Calculated properties

DFT-LDA run on Nb2W (I4/mmm, no. 139) finished: density of states N(E) averaged over approximately EF ± 0.2 eV = 0.893 states/eV per atom, Fermi velocity averaged over the Fermi surface = 5.634 10⁵ m/s
DFT (PBEsol) run on HfPd6In (P4/mmm, no. 123) finished: density of states N(E) averaged over approximately EF ± 0.2 eV = 0.408 states/eV per atom, G_Hill = 74.07 GPa, Young's modulus E in the Hill approximation = 196.0 GPa, second-order elastic constant C11 = 250.0 GPa, second-order elastic constant C12 = 155.0 GPa, second-order elastic constant C13 = 152.2 GPa